{"formula": "MoO2Cl2 adsorbed on Si-terminated tetragonal MoSi2(112) precovered with 8.1 Cl per nm²", "case": "1.24 nm² cell", "xc": "optB88-vdW//rev-vdW-DF2", "remark": "the same calculation in rev-vdW-DF2 missed its lab check on clean surfaces; the surface itself rearranges; the layer rearranges into a higher form than its reference, and a lower one may exist; it may split as it lands; the layer has a lower arrangement that the search missed; may include a further rebuilding of the surface", "adsorption energy (negative if bound) [eV]": -1.12}
{"formula": "adsorbed Zn(C2H5)(acac) on the copper (111) surface", "case": "acac: acetylacetonate", "xc": "RPBE//rev-vdW-DF2", "remark": "the same calculation in rev-vdW-DF2 missed its lab check", "adsorption energy (negative if bound) [eV]": 0.58, "formation energy (against Zn(s), CH4(g), H2O(g) and H2(g)) [eV]": 8.37}
{"formula": "O2 adsorbed on O-precovered Ir(111) with 9.7 O atoms per nm²", "case": "lateral cell area: 1.03 nm²", "xc": "RPBE//rev-vdW-DF2", "remark": "the same calculation in rev-vdW-DF2 missed its lab check on clean surfaces; the layer rearranges into a higher form than its reference, and a lower one may exist; the search may have missed a lower arrangement of the layer", "adsorption energy (negative if bound) [eV]": 0.32, "change in adsorption energy from the clean surface (positive if weaker) [eV]": 1.19}
{"formula": "AlMe2Cl adsorbed on GaN(0001), with H on three in four of the top Ga atoms", "case": "coverage 0.95 × 10¹⁴ cm⁻², molecular state", "xc": "ωB97M-V//r2SCAN+rVV10", "remark": "not checked against measurements; the slab has an unscreened polarization field; counts from the monomer, though the vapour can be largely dimers; a bond of the surface opens", "adsorption energy (negative if bound) [eV]": -1.91}
{"formula": "AlHI2* on Al-terminated RuAl(100)", "xc": "RPBE//rev-vdW-DF2", "remark": "the same calculation in rev-vdW-DF2 missed its lab check", "adsorption energy (negative if bound) [eV]": -2.00, "formation energy (against Al(s), HI(g) and H2(g)) [eV]": -3.44}
{"formula": "Mo(NMe2)4 adsorbed on amorphous Al2O3 with 7.2 OH per nm²", "case": "coverage 0.90 × 10¹⁴ cm⁻², molecular state", "xc": "RPBE-D3//r2SCAN+rVV10", "remark": "not checked against measurements; one small patch, and a learned potential made the glass; the surface is metastable, as it has a lower form; at best metastable, as a reacted form is lower in r2SCAN+rVV10", "adsorption energy (negative if bound) [eV]": -1.42}
{"formula": "N2O adsorbed on bare MgO(100)", "case": "coverage 0.71 per nm², intact", "xc": "HSE06-D3//r2SCAN+rVV10", "adsorption energy (negative if bound) [eV]": -0.35}
{"formula": "HfF4 adsorbate on a bare m-WO3(001) slab", "case": "coverage 0.92 × 10¹⁴ cm⁻², molecular state", "xc": "r2SCAN+rVV10", "remark": "not checked against measurements; partly dissociated, with a bond stretched by over 18%", "adsorption energy (negative if bound) [eV]": -2.05}